Simulation summary

Formula  Space group  System  Theory  Remark  ²⁹Si principal hyperfine coupling constant (smallest in magnitude) [MHz]  Middle principal silicon-29 HFC value by magnitude [MHz]  ²⁹Si principal hyperfine coupling constant of largest magnitude [MHz]
diamond cubic Si  Fd-3m  interstitial zinc atom, charge +1, spin 1/2, about Td symmetry, nucleus: Si with 4 Si at 2.35 to 2.36 Å, 4.72 Å from the atom with the most spin, mean of 4 alike  HSE  probably depends on the cell's size; the isotropic part lacks core polarization  -14.2  -14.2  -14.9